DFT results

As8Te3 in R-3m, -4.5% biaxial strain in the (0001) plane | r2SCAN+D3(BJ) | length of lattice vector a 3.708 Å | unit cell dimension c 65.83 Å | crystal density 6.243 g/cm^3 | mean nearest-neighbour (NN) spacing 2.632 Å | shortest Te–neighbor distance in the first coordination shell 2.748 Å | longest Te bond length in the first coordination shell 2.916 Å
POI3 in Pmn2_1, [001] axis strained uniaxially by +1.5% | HSE06+D3 | length of lattice vector a 11.75 Å | lattice constant b 6.136 Å | unit cell dimension c 5.734 Å | crystal density 3.436 g/cm^3 | mean nearest-neighbour (NN) spacing 2.036 Å | shortest I–neighbor distance in the first coordination shell 2.410 Å
scheelite CaWO4, [001] axis strained uniaxially by -3% | DFT (r2SCAN) | length of lattice vector a 5.294 Å | unit cell dimension c 11.02 Å | crystal density 6.192 g/cm^3 | mean nearest-neighbour (NN) spacing 1.899 Å | shortest O–neighbor distance in the first coordination shell 1.799 Å | longest O bond length in the first coordination shell 1.799 Å; vs measured: unstrained CaWO4 (scheelite, I41/a): a = 5.23, c = 11.35 Å, density = 6.1 g/cm³ (synthetic)
InAl4PSb4 in I-4, at 0.5 GPa | hybrid DFT (HSE06) | length of lattice vector a 9.591 Å | unit cell dimension c 6.076 Å | crystal density 4.402 g/cm^3 | mean nearest-neighbour (NN) spacing 2.543 Å | shortest Al–neighbor distance in the first coordination shell 2.403 Å | longest Al bond length in the first coordination shell 2.664 Å